When RhIrO$_{4}$ (space group P$\bar{4}$2$_{1}$m) is calculated with r²SCAN (remark: the magnetic order is undecided), the largest local moment is 0.19 Bohr magnetons, the magnetic polarization J is 0.00 T and the magnitude of the spin polarisation P at the Fermi energy is 0.0 %.

When CuFe2(AsO4)2(OH)2 (space group P-1) is calculated with r2SCAN+U, the volume is 11.0 Å3/atom.

When UCoB$_{2}$ (space group Pnma) is calculated with r²SCAN, the ΔH$_{f}$ is -0.32 eV/atom.

When RbY$_{2}$SbS$_{5}$ (space group P2$_{1}$/c) is calculated with r2SCAN+rVV10, the volume is 26.4 Å3/atom.

We ran r²SCAN on GaThTaO$_{6}$ (space group Cm) and found that its net magnetization is 0.00 μB/atom.

We ran HSE06 on CoMn$_{3}$O$_{4}$ (space group Pm) and found that its computed minimum vertical gap between the valence and conduction bands is 1.80 eV and its volumetric mass density is 4.64 g/cm3.

We ran PBE on Rh$_{2}$Pd$_{3}$In$_{6}$ (space group P4/mmm) and found that its shear modulus is 29 GPa and its tensile modulus is 80 GPa.

We ran r²SCAN on BaAg (space group Pnma) and found that its volumetric mass density is 5.63 g/cm3, its formation energy with respect to competing phases is -29 meV per atom, its E$_{coh}$ is 2.72 eV/atom and its electronic density of states at the Fermi level N(E$_{F}$) is 0.66 per eV per atom. Experimentally, it has a density of 5.68 g/cm³ (FeB type, X-ray diffraction).

When cordierite (Mg$_{2}$Al$_{4}$Si$_{5}$O$_{18}$) is calculated with r²SCAN, the computed energy band gap is 5.62 eV.

When LiTl$_{2}$ (space group P6$_{3}$/mcm) (spin-paired calculation) is calculated with r²SCAN, the volumetric mass density is 8.97 g/cm3, the E$_{coh}$ is 1.99 eV/atom and the electronic density of states at the Fermi level N(E$_{F}$) is 0.429 per eV per atom.

We ran PBE on MnIn$_{3}$As$_{4}$ (space group P$\bar{4}$3m) and found that its computed energy band gap is 0.00 eV.

When BaCu2P4 (space group I4/mmm) is calculated with r²SCAN, the computed energy band gap is 0.00 eV.